| crystal | case | method | remark | result |
|---|---|---|---|---|
| In$_2$O$_3$ in the amorphous phase | O atom (bonded to 3 In; 3.15 Å from the defect) at an O vacancy with one H 2.5 Å away (charge -1; as H on metal; the missing O was bonded to 3 In; the metals nearest to the vacant site are In at 1.7 Å, In at 2.0 Å, In at 2.5 Å, In at 3.3 Å and In at 4.0 Å) | r²SCAN | not checked against measurements; a learned potential made the glass; it may ionize in a larger cell; metals trap two of the electrons, and in HSE06 such forms are almost never as stable as charge +1; without the cell's charged background, about 0.2 eV higher per unit of positive charge; with the core hole its sign may differ | initial-state O 1s binding-energy shift (relative to its element's mean in the defect-free film) -0.01 eV; initial-state O 1s binding-energy shift (relative to the same atom without the defect) 0.09 eV |
| non-crystalline In-Ga oxide of metal composition In:Ga = 1:2 | O atom (bonded to 1 In and 2 Ga; 3.03 Å from the defect) at an O vacancy (charge +2; the missing O was bonded to 3 Ga; nearest metals Ga at 2.1 Å, Ga at 2.4 Å, Ga at 2.5 Å, In at 3.2 Å and Ga at 3.3 Å) | r²SCAN | not checked against measurements; a learned potential made the glass; without the cell's charged background, about 0.2 eV higher per unit of positive charge; with the core hole its sign may differ | initial-state O 1s binding-energy shift (relative to its element's mean in the defect-free film) 0.26 eV; initial-state O 1s binding-energy shift (relative to the same atom without the defect) 0.01 eV |
| a-In–Ga–Zn–O with cation ratio In:Ga:Zn = 5:1:3 | O atom (bonded to 3 In and 1 Zn; 3.97 Å from the defect) at an O vacancy holding two H (charge 0; as two H on metals; the missing O was bonded to 2 In, 1 Ga and 1 Zn; nearest metals Zn at 2.1 Å, Ga at 2.1 Å, In at 2.2 Å, In at 2.3 Å and In at 3.4 Å) | r²SCAN | not checked against measurements; a learned potential made the glass; with the core hole its sign may differ | initial-state O 1s binding-energy shift (relative to its element's mean in the defect-free film) -0.17 eV; initial-state O 1s binding-energy shift (relative to the same atom without the defect) -0.01 eV |
| amorphous In-Ga oxide (In:Ga = 1:5) | O atom (bonded to 3 Ga; 3.78 Å from the defect) at an O vacancy holding two H (charge +2; as one H on metal and a hydroxyl; the missing O was bonded to 3 Ga; nearest metals Ga at 1.9 Å, Ga at 2.2 Å, Ga at 2.3 Å, In at 3.5 Å and Ga at 3.7 Å) | r²SCAN | not checked against measurements; a learned potential made the glass; without the cell's charged background, about 0.2 eV higher per unit of positive charge; with the core hole its sign may differ | initial-state O 1s binding-energy shift (relative to its element's mean in the defect-free film) 0.54 eV; initial-state O 1s binding-energy shift (relative to the same atom without the defect) 0.09 eV |
| a-In–Ga–Zn–O with cation ratio In:Ga:Zn = 3:1:1 | O atom (bonded to 3 In and 1 Zn; 3.97 Å from the defect) at an O vacancy holding one H (charge +1; as H on metal; the missing O was bonded to 3 In; nearest metals In at 2.0 Å, In at 2.1 Å, In at 2.3 Å, Zn at 2.8 Å and Ga at 3.3 Å) | r²SCAN | not checked against measurements; a learned potential made the glass; includes a lasting rearrangement of the glass; without the cell's charged background, about 0.2 eV higher per unit of positive charge; with the core hole its sign may differ | initial-state O 1s binding-energy shift (relative to its element's mean in the defect-free film) 0.05 eV; initial-state O 1s binding-energy shift (relative to the same atom without the defect) -0.20 eV |
| non-crystalline In-Ga oxide of metal composition In:Ga = 1:1 | O atom (bonded to 2 In and 2 Ga; to 2 In and 1 Ga without the defect; 3.44 Å from the defect) at an O vacancy with one H 3.3 Å away (charge -1; as H on metal; the missing O was bonded to 1 In and 2 Ga; the metals nearest to the vacant site are In at 1.5 Å, Ga at 1.7 Å, Ga at 2.7 Å, Ga at 3.5 Å and In at 3.7 Å) | r²SCAN | not checked against measurements; a learned potential made the glass; metals trap two of the electrons, and in HSE06 such forms are almost never as stable as charge +1; without the cell's charged background, about 0.2 eV higher per unit of positive charge; with the core hole its sign may differ | initial-state O 1s binding-energy shift (relative to its element's mean in the defect-free film) 0.06 eV; initial-state O 1s binding-energy shift (relative to the same atom without the defect) -0.09 eV |
| a-In–Ga–Zn–O with cation ratio In:Ga:Zn = 1:4:1 | O atom (bonded to 3 Ga; 2.53 Å from the defect) at an O vacancy holding two H (charge +2; as one H on metal and a hydroxyl; the missing O was bonded to 2 Ga and 1 Zn; nearest metals Ga at 1.9 Å, Ga at 2.2 Å, Zn at 2.6 Å, Ga at 3.0 Å and Ga at 3.6 Å) | r²SCAN | not checked against measurements; a learned potential made the glass; without the cell's charged background, about 0.2 eV higher per unit of positive charge; with the core hole its sign may differ | initial-state O 1s binding-energy shift (relative to its element's mean in the defect-free film) 0.71 eV; initial-state O 1s binding-energy shift (relative to the same atom without the defect) 0.22 eV |
| non-crystalline In-Zn oxide of metal composition In:Zn = 1:1 | O atom (bonded to 3 In and 1 Zn; 3.27 Å from the defect) at an O vacancy with one H 3.4 Å away (charge -1; as H on metal; the missing O was bonded to 3 In and 1 Zn; the metals nearest to the vacant site are Zn at 1.6 Å, In at 1.9 Å, In at 1.9 Å, In at 2.8 Å and In at 3.4 Å) | r²SCAN | not checked against measurements; a learned potential made the glass; it may ionize in a larger cell; metals trap two of the electrons, and in HSE06 such forms are almost never as stable as charge +1; without the cell's charged background, about 0.2 eV higher per unit of positive charge; with the core hole its sign may differ | initial-state O 1s binding-energy shift (relative to its element's mean in the defect-free film) 0.02 eV; initial-state O 1s binding-energy shift (relative to the same atom without the defect) 0.00 eV |
| amorphous In-Ga oxide (In:Ga = 3:1) | interstitial H (charge -1; with two electrons trapped on metals) | r²SCAN | not checked against measurements; a learned potential made the glass; without the cell's charged background, about 0.2 eV higher per unit of positive charge; with the core hole its sign may differ; most sites may ionize in a larger cell; some sites aren't minima in HSE06; some sites include a lasting rearrangement of the glass; most sites are probably less stable than at charge +1 | initial-state O 1s binding-energy shift (averaged over the O other than a hydroxyl's within 4 Å of the defect, relative to the same atoms without it, mean over 32 sites) -0.04 eV; initial-state O 1s binding-energy shift (averaged over the O other than a hydroxyl's within 4 Å of the defect, relative to the same atoms without it, lowest of 32 sites) -0.29 eV; initial-state O 1s binding-energy shift (averaged over the O other than a hydroxyl's within 4 Å of the defect, relative to the same atoms without it, highest of 32 sites) 0.18 eV |
| amorphous In-Zn oxide (In:Zn = 2:1) | O atom (bonded to 3 In and 1 Zn; 2.97 Å from the defect) at interstitial H (charge -1; as a hydroxyl; nearest metals Zn at 2.5 Å, Zn at 2.6 Å, In at 2.7 Å, In at 2.8 Å and In at 2.9 Å) | r²SCAN | not checked against measurements; a learned potential made the glass; metals trap two of the electrons, and in HSE06 such forms are almost never as stable as charge +1; includes a lasting rearrangement of the glass; without the cell's charged background, about 0.2 eV higher per unit of positive charge; with the core hole its sign may differ | initial-state O 1s binding-energy shift (relative to its element's mean in the defect-free film) -0.34 eV; initial-state O 1s binding-energy shift (relative to the same atom without the defect) -0.08 eV |
| non-crystalline Ga-Zn oxide of metal composition Ga:Zn = 5:1 | O atom (bonded to 3 Ga; 2.75 Å from the defect) at an O vacancy with one H 2.2 Å away (charge -1; as H on metal; the missing O was bonded to 2 Ga and 1 Zn; the metals nearest to the vacant site are Ga at 1.6 Å, Ga at 1.7 Å, Zn at 2.4 Å, Ga at 3.0 Å and Ga at 3.1 Å) | r²SCAN | not checked against measurements; a learned potential made the glass; metals trap two of the electrons; without the cell's charged background, about 0.2 eV higher per unit of positive charge; with the core hole its sign may differ | initial-state O 1s binding-energy shift (relative to its element's mean in the defect-free film) 0.49 eV; initial-state O 1s binding-energy shift (relative to the same atom without the defect) 0.26 eV |
| amorphous Ga-Zn oxide (Ga:Zn = 1:1) | O atom (bonded to 2 Ga and 1 Zn; 3.46 Å from the defect) at interstitial H (charge -1; as H on metal; nearest metals Ga at 1.5 Å, Zn at 2.1 Å, Ga at 2.7 Å, Zn at 2.9 Å and Ga at 3.1 Å) | r²SCAN | not checked against measurements; a learned potential made the glass; usually not the lowest form at this charge; includes a lasting rearrangement of the glass; without the cell's charged background, about 0.2 eV higher per unit of positive charge; with the core hole its sign may differ | initial-state O 1s binding-energy shift (relative to its element's mean in the defect-free film) 0.06 eV; initial-state O 1s binding-energy shift (relative to the same atom without the defect) 0.01 eV |
| amorphous In-Ga-Zn oxide (In:Ga:Zn = 2:3:1) | O atom (bonded to 1 In and 2 Ga; 2.97 Å from the defect) at an O vacancy holding two H (charge +2; as one H on metal and a hydroxyl; the missing O was bonded to 1 In and 2 Ga; nearest metals Ga at 1.8 Å, In at 2.2 Å, Ga at 2.5 Å, Ga at 3.4 Å and Ga at 3.8 Å) | r²SCAN | not checked against measurements; a learned potential made the glass; without the cell's charged background, about 0.2 eV higher per unit of positive charge; with the core hole its sign may differ | initial-state O 1s binding-energy shift (relative to its element's mean in the defect-free film) 0.05 eV; initial-state O 1s binding-energy shift (relative to the same atom without the defect) 0.61 eV |
| non-crystalline In-Ga oxide of metal composition In:Ga = 2:1 | O atom (bonded to 2 In and 1 Ga; 2.68 Å from the defect) at an O vacancy holding two H (charge 0; as two H on metals; the missing O was bonded to 4 In; nearest metals In at 2.2 Å, In at 2.2 Å, In at 2.3 Å, In at 2.4 Å and Ga at 3.7 Å) | r²SCAN | not checked against measurements; a learned potential made the glass; with the core hole its sign may differ | initial-state O 1s binding-energy shift (relative to its element's mean in the defect-free film) -0.19 eV; initial-state O 1s binding-energy shift (relative to the same atom without the defect) 0.12 eV |
| non-crystalline Ga-Zn oxide of metal composition Ga:Zn = 2:1 | O atom (bonded to 2 Ga; 3.48 Å from the defect) at an O vacancy (charge +2; the missing O was bonded to 3 Ga; nearest metals Ga at 1.7 Å, Ga at 1.9 Å, Ga at 2.5 Å, Ga at 3.3 Å and Zn at 3.3 Å) | r²SCAN | not checked against measurements; a learned potential made the glass; includes a lasting rearrangement of the glass; without the cell's charged background, about 0.2 eV higher per unit of positive charge; with the core hole its sign may differ | initial-state O 1s binding-energy shift (relative to its element's mean in the defect-free film) -0.52 eV; initial-state O 1s binding-energy shift (relative to the same atom without the defect) -0.15 eV |
| a-In–Ga–Zn–O with cation ratio In:Ga:Zn = 5:1:6 | O atom (bonded to 2 In and 1 Ga; 3.45 Å from the defect) at interstitial H (charge -1; as a hydroxyl; nearest metals Zn at 2.6 Å, In at 2.7 Å, Ga at 2.8 Å, Zn at 2.8 Å and In at 2.8 Å) | r²SCAN | not checked against measurements; a learned potential made the glass; it may ionize in a larger cell; metals trap two of the electrons, and in HSE06 such forms are almost never as stable as charge +1; without the cell's charged background, about 0.2 eV higher per unit of positive charge; with the core hole its sign may differ | initial-state O 1s binding-energy shift (relative to its element's mean in the defect-free film) -0.03 eV; initial-state O 1s binding-energy shift (relative to the same atom without the defect) -0.10 eV |
| a-In–Ga–Zn–O with cation ratio In:Ga:Zn = 3:1:2 | O atom (bonded to 3 In; 3.82 Å from the defect) at an O vacancy with one H 4.0 Å away (charge -1; as H on metal; the missing O was bonded to 2 In and 2 Zn; the metals nearest to the vacant site are In at 1.3 Å, In at 1.7 Å, In at 2.8 Å, Zn at 3.8 Å and Ga at 3.8 Å) | r²SCAN | not checked against measurements; a learned potential made the glass; metals trap two of the electrons, and in HSE06 such forms are almost never as stable as charge +1; without the cell's charged background, about 0.2 eV higher per unit of positive charge; with the core hole its sign may differ | initial-state O 1s binding-energy shift (relative to its element's mean in the defect-free film) -0.17 eV; initial-state O 1s binding-energy shift (relative to the same atom without the defect) 0.08 eV |
| non-crystalline In-Zn oxide of metal composition In:Zn = 1:2 | O atom (bonded to 1 In and 3 Zn; 2.94 Å from the defect) at an O vacancy with one H 2.9 Å away (charge -1; as H on metal; the missing O was bonded to 1 In and 3 Zn; the metals nearest to the vacant site are Zn at 1.5 Å, Zn at 1.6 Å, Zn at 1.9 Å, In at 2.7 Å and In at 2.9 Å) | r²SCAN | not checked against measurements; a learned potential made the glass; metals trap two of the electrons, and in HSE06 such forms are almost never as stable as charge +1; without the cell's charged background, about 0.2 eV higher per unit of positive charge; with the core hole its sign may differ | initial-state O 1s binding-energy shift (relative to its element's mean in the defect-free film) 0.35 eV; initial-state O 1s binding-energy shift (relative to the same atom without the defect) 0.10 eV |
| a-In–Ga–Zn–O with cation ratio In:Ga:Zn = 10:1:1 | O atom (bonded to 2 In and 1 Ga; to 3 In and 1 Ga without the defect; 3.24 Å from the defect) at an O vacancy (charge 0; the missing O was bonded to 3 In; nearest metals In at 2.1 Å, In at 2.2 Å, In at 2.8 Å, In at 3.6 Å and In at 3.6 Å) | r²SCAN | not checked against measurements; a learned potential made the glass; it may ionize in a larger cell; includes a lasting rearrangement of the glass; with the core hole its sign may differ | initial-state O 1s binding-energy shift (relative to its element's mean in the defect-free film) -0.19 eV; initial-state O 1s binding-energy shift (relative to the same atom without the defect) -0.01 eV |
| a-In–Ga–Zn–O with cation ratio In:Ga:Zn = 4:1:1 | O atom (bonded to 3 In and 1 Zn; 3.84 Å from the defect) at interstitial H (charge +1; as a hydroxyl; nearest metals In at 2.5 Å, Zn at 2.5 Å, In at 2.6 Å, In at 2.8 Å and In at 3.0 Å) | r²SCAN | not checked against measurements; a learned potential made the glass; without the cell's charged background, about 0.2 eV higher per unit of positive charge; with the core hole its sign may differ | initial-state O 1s binding-energy shift (relative to its element's mean in the defect-free film) -0.19 eV; initial-state O 1s binding-energy shift (relative to the same atom without the defect) 0.07 eV |
| a-In–Ga–Zn–O with cation ratio In:Ga:Zn = 2:1:3 | O atom (bonded to 1 In and 3 Zn; 3.41 Å from the defect) at an O vacancy holding one H (charge +1; as H on metal; the missing O was bonded to 2 In and 2 Zn; nearest metals Zn at 2.0 Å, In at 2.1 Å, In at 2.4 Å, Zn at 2.5 Å and Zn at 3.5 Å) | r²SCAN | not checked against measurements; a learned potential made the glass; without the cell's charged background, about 0.2 eV higher per unit of positive charge; with the core hole its sign may differ | initial-state O 1s binding-energy shift (relative to its element's mean in the defect-free film) 0.29 eV; initial-state O 1s binding-energy shift (relative to the same atom without the defect) 0.14 eV |
| non-crystalline In-Zn oxide of metal composition In:Zn = 5:1 | O atom (bonded to 3 In; to 4 In without the defect; 3.32 Å from the defect) at interstitial H (charge -1; as a hydroxyl; nearest metals In at 2.6 Å, In at 3.0 Å, In at 3.0 Å, In at 3.3 Å and In at 3.3 Å) | r²SCAN | not checked against measurements; a learned potential made the glass; the structure isn't a minimum in HSE06; it may ionize in a larger cell; metals trap two of the electrons, and in HSE06 such forms are almost never as stable as charge +1; includes a lasting rearrangement of the glass; without the cell's charged background, about 0.2 eV higher per unit of positive charge; with the core hole its sign may differ | initial-state O 1s binding-energy shift (relative to its element's mean in the defect-free film) 0.21 eV; initial-state O 1s binding-energy shift (relative to the same atom without the defect) 0.36 eV |
| amorphous In-Ga-Zn oxide (In:Ga:Zn = 3:2:1) | O atom (bonded to 1 In, 1 Ga and 1 Zn; 3.57 Å from the defect) at interstitial H (charge +1; as a hydroxyl; nearest metals In at 2.5 Å, Zn at 2.5 Å, Zn at 2.8 Å, In at 2.9 Å and In at 3.0 Å) | r²SCAN | not checked against measurements; a learned potential made the glass; without the cell's charged background, about 0.2 eV higher per unit of positive charge; with the core hole its sign may differ | initial-state O 1s binding-energy shift (relative to its element's mean in the defect-free film) -0.41 eV; initial-state O 1s binding-energy shift (relative to the same atom without the defect) 0.04 eV |
| amorphous In-Ga-Zn oxide (In:Ga:Zn = 4:2:3) | O atom (bonded to 1 In, 1 Ga and 1 Zn; 3.65 Å from the defect) at an O vacancy holding one H (charge -1; as H on metal; the missing O was bonded to 2 In and 2 Zn; nearest metals In at 1.7 Å, In at 2.1 Å, Zn at 2.3 Å, Zn at 2.3 Å and In at 3.2 Å) | r²SCAN | not checked against measurements; a learned potential made the glass; metals trap two of the electrons, and in HSE06 such forms are almost never as stable as charge +1; without the cell's charged background, about 0.2 eV higher per unit of positive charge; with the core hole its sign may differ | initial-state O 1s binding-energy shift (relative to its element's mean in the defect-free film) -0.46 eV; initial-state O 1s binding-energy shift (relative to the same atom without the defect) -0.07 eV |
| a-In–Ga–Zn–O with cation ratio In:Ga:Zn = 1:3:6 | O atom (bonded to 2 In and 2 Zn; 2.88 Å from the defect) at an O vacancy holding two H (charge 0; as two H on metals; the missing O was bonded to 3 In and 1 Zn; nearest metals Zn at 2.3 Å, In at 2.3 Å, In at 2.4 Å, In at 2.5 Å and In at 3.0 Å) | r²SCAN | not checked against measurements; a learned potential made the glass; with the core hole its sign may differ | initial-state O 1s binding-energy shift (relative to its element's mean in the defect-free film) 0.33 eV; initial-state O 1s binding-energy shift (relative to the same atom without the defect) -0.01 eV |
| amorphous In-Ga-Zn oxide (In:Ga:Zn = 2:1:2) | O atom (bonded to 1 In and 2 Ga; 3.32 Å from the defect) at an O vacancy (charge +2; the missing O was bonded to 2 In, 1 Ga and 1 Zn; nearest metals Ga at 1.6 Å, Zn at 1.9 Å, In at 2.5 Å, In at 2.7 Å and In at 3.3 Å) | r²SCAN | not checked against measurements; a learned potential made the glass; includes a lasting rearrangement of the glass; without the cell's charged background, about 0.2 eV higher per unit of positive charge; with the core hole its sign may differ | initial-state O 1s binding-energy shift (relative to its element's mean in the defect-free film) 0.17 eV; initial-state O 1s binding-energy shift (relative to the same atom without the defect) -0.38 eV |
| a-In–Ga–Zn–O with cation ratio In:Ga:Zn = 1:1:4 | O atom (bonded to 1 In, 1 Ga and 1 Zn; 2.86 Å from the defect) at an O vacancy holding one H (charge -1; as H on metal; the missing O was bonded to 1 In and 3 Zn; nearest metals Zn at 1.7 Å, Zn at 1.9 Å, Zn at 2.0 Å, In at 2.4 Å and Zn at 3.6 Å) | r²SCAN | not checked against measurements; a learned potential made the glass; it may ionize in a larger cell; metals trap two of the electrons, and in HSE06 such forms are almost never as stable as charge +1; includes a lasting rearrangement of the glass; without the cell's charged background, about 0.2 eV higher per unit of positive charge; with the core hole its sign may differ | initial-state O 1s binding-energy shift (relative to its element's mean in the defect-free film) -0.35 eV; initial-state O 1s binding-energy shift (relative to the same atom without the defect) 0.11 eV |
| a-In–Ga–Zn–O with cation ratio In:Ga:Zn = 1:1:2 | O atom (bonded to 1 In and 2 Zn; 3.84 Å from the defect) at an O vacancy (charge 0; the missing O was bonded to 1 In and 2 Zn; nearest metals Zn at 1.9 Å, Zn at 2.0 Å, Ga at 2.7 Å, In at 2.7 Å and Zn at 3.5 Å) | r²SCAN | not checked against measurements; a learned potential made the glass; with the core hole its sign may differ | initial-state O 1s binding-energy shift (relative to its element's mean in the defect-free film) -0.07 eV; initial-state O 1s binding-energy shift (relative to the same atom without the defect) 0.17 eV |
| Ga$_2$O$_3$ in the amorphous phase | O atom (of a hydroxyl; neighbours Ga at 1.96 Å (which has 5 O), Ga at 1.99 Å (5 O); H at 0.988 Å; 0.99 Å from the defect) at interstitial H (charge -1; as a hydroxyl; nearest metals Ga at 2.4 Å, Ga at 2.6 Å, Ga at 2.6 Å, Ga at 2.7 Å and Ga at 2.8 Å) | r²SCAN | not checked against measurements; a learned potential made the glass; metals trap two of the electrons; includes a lasting rearrangement of the glass; without the cell's charged background, about 0.2 eV higher per unit of positive charge; with the core hole its sign may differ | initial-state O 1s binding-energy shift (relative to its element's mean in the defect-free film) -0.30 eV; initial-state O 1s binding-energy shift (relative to the same atom without the defect) 0.02 eV |
| non-crystalline Ga-Zn oxide of metal composition Ga:Zn = 1:2 | O atom (bonded to 4 Zn; 3.76 Å from the defect) at an O vacancy holding one H (charge +1; as H on metal; the missing O was bonded to 1 Ga and 2 Zn; nearest metals Ga at 1.8 Å, Zn at 1.9 Å, Zn at 2.4 Å, Zn at 3.3 Å and Zn at 3.4 Å) | r²SCAN | not checked against measurements; a learned potential made the glass; without the cell's charged background, about 0.2 eV higher per unit of positive charge; with the core hole its sign may differ | initial-state O 1s binding-energy shift (relative to its element's mean in the defect-free film) -0.35 eV; initial-state O 1s binding-energy shift (relative to the same atom without the defect) 0.07 eV |
| amorphous In-Ga-Zn oxide (In:Ga:Zn = 2:1:1) | O atom (bonded to 3 In and 1 Zn; 3.97 Å from the defect) at an O vacancy with one H 2.3 Å away (charge -1; as H on metal; the missing O was bonded to 1 In, 1 Ga and 1 Zn; the metals nearest to the vacant site are Ga at 1.6 Å, In at 1.8 Å, Zn at 2.6 Å, Zn at 2.9 Å and Ga at 3.4 Å) | r²SCAN | not checked against measurements; a learned potential made the glass; metals trap two of the electrons, and in HSE06 such forms are almost never as stable as charge +1; without the cell's charged background, about 0.2 eV higher per unit of positive charge; with the core hole its sign may differ | initial-state O 1s binding-energy shift (relative to its element's mean in the defect-free film) 0.24 eV; initial-state O 1s binding-energy shift (relative to the same atom without the defect) -0.04 eV |